Calculated properties

We ran TASK on Ti_V in vanadium monosulfide (VS) in #187 (1 of 18 replaced) and found that its density of states within about 0.4 eV of the Fermi energy is 0.669 states/eV per atom.

When Se_S[0] (next to 2 Ta and 1 W) in S6Se2Ta3W in #44 (pure-element reservoirs, 24-atom supercell) is calculated with DFT-LDA (remark: doubtful: it includes the strain energy of another functional's geometry), the formation energy is 0.7 eV.

We ran r2SCAN+D3(BJ) on Mg_Zn (site 2 of 4) in Hg2S3Se3Zn4 in #1 (1 of 8 replaced) (remark: doubtful: it includes the strain energy of another functional's geometry) and found that its energy of substitution is -1.4 eV.

We ran r²SCAN on the (010) surface of MgNiSi in Pnma (5.9 Å film) and found that its mean NN distance is 2.381 Å, its slab thickness between the outermost nuclei is 4.404 Å and its shortest interatomic contact is 2.240 Å.

We ran r2SCAN+rVV10 on the (311) face of L12 NbRh3 (5.8 Å thin film) and found that its density of states within about 0.2 eV of the Fermi energy is 0.996 states/eV per atom.

When scandium monoselenide (ScSe) in #187 is calculated with HSE, the density of states within about 0.4 eV of the Fermi energy is 0.881 states/eV per atom.

We ran HSE on Fe_Ru (4-fold site) in Ga8Ru3Y3 in #12 (1 of 6 replaced) and found that its energy of substitution is 0.6 eV.

When Bi_Ta (site 1 of 4) in C8MoNb2Ta5 in #12 (1 of 10 replaced) is calculated with r2SCAN+D3(BJ), the energy of substitution is 7.9 eV.

When Ir4Sc3Ti in #123 is calculated with r²SCAN, the unit-cell edge length a is 3.109 Å and the lattice parameter c is 13.43 Å.

When RuCuAl3 in I4mm is calculated with OFR2, the density of states within about 0.4 eV of the Fermi energy is 0.306 states/eV per atom.

We ran MS-PBEl on a film, in (010) orientation, of Sc6Se5Si (roughly 12 Å in thickness, a {110} face of the cubic parent, outermost scandium substituted with iron) and found that its density of states within about 0.2 eV of the Fermi energy is 0.204 states/eV per atom, its electron spin polarization in an energy window around EF is -68.50 % and its highest spin moment of any atom is 2.837 μB.

When the (100) face of C4MoNb2Ti in #119 (4.4 Å thin film) is calculated with r2SCAN+D3(BJ)-ATM, the specific surface energy is 1.8 J/m².

We ran r²SCAN on the (100) face of Cu2O2S2Sr2Zn in #139 (6.0 Å thin film) and found that its E_vac − E_VBM is 3.8 eV.

When Mn_Mg (next to 3 Al, 3 Ir, 4 Mg and 1 Pt) in Al2IrMg4Pt in #187 (1 of 16 replaced) is calculated with GGA-PBEsol, the unit-cell edge length a is 4.330 Å, the lattice parameter c is 8.522 Å, the ⟨dNN⟩ (dopant site, 11-fold coordination) is 2.772 Å and the per-atom volume change ΔV/V0 is -0.733 %.

When SrLa2 in P-3m1 is calculated with vdW-DF-C09, the formation enthalpy is 0.1 eV atom⁻¹.

We ran TM on LaPdAuAg in R3m and found that its density of states within about 0.2 eV of the Fermi energy is 0.426 states/eV per atom and its mean magnitude of the group velocity on the Fermi surface is 5.316 10⁵ m/s.

When Ge4MoRu in #11 is calculated with r²SCAN, the density of states within about 0.4 eV of the Fermi energy is 0.380 states/eV per atom.

When Mg_Cu in distrontium cuprate (Sr2CuO3) in #71 (1 of 5 replaced) is calculated with HSE, the density of states within about 0.4 eV of the Fermi energy is 0.065 states/eV per atom.

We ran GGA-PBEsol on the (100) face of LaMnP2Ru in #119 (4.0 Å thin film) and found that its specific surface energy is 1.9 J/m².

When the (11-20) face of CSScY in #160 (5.3 Å thin film) is calculated with HSE, the E_vac − E_VBM is 3.5 eV.

We ran MS-B86bl on the (001) face of Ag2Te3 in #71 (5.0 Å thin film) and found that its E_vac − EF is 5.2 eV.

We ran HSE on Cd substituting for In (site 1 of 3) in In3Ga2P5 in Cm (1 in 9) (remark: doubtful: it includes the strain energy of another functional's geometry) and found that its energy of substitution is 1.4 eV.

We ran r2SCAN+rVV10 on Al2Cu2IrPtZr2 in #115 and found that its atomic volume is 16 A^3/atom.

We ran optB88-vdW on CrMoPt6 in #187 and found that its density of states within about 0.4 eV of the Fermi energy is 1.127 states/eV per atom, its electron spin polarization in an energy window around EF is 30.21 % and its highest spin moment of any atom is 2.840 μB.